First-principles data

Compound & Symmetry & Method & Result \\
\hline
IrNiSn$_{4}$ & #123 & PBEsol & near-Fermi-level density of states (DOS, window half-width ≈ 0.2 eV) 0.340 states/eV per atom; G$_{Hill}$ 40.81 GPa; Young's modulus E in the Hill approximation 109.1 GPa; C$_{11}$ 161.5 GPa; C$_{12}$ 90.42 GPa; C$_{13}$ 80.08 GPa \\
V$_{5}$Al & #65 & PBEsol & lowest ω$_{opt}$(Γ) (< 0 if imaginary) 146.2 cm⁻¹ \\
TaVGa & Imma & PBEsol & lowest ω$_{opt}$(Γ) (< 0 if imaginary) 109.7 cm⁻¹ \\
Ca$_{2}$Ga$_{2}$Se$_{5}$ & #164 & HSE06+D3 & calculated bandgap energy 0.89 eV \\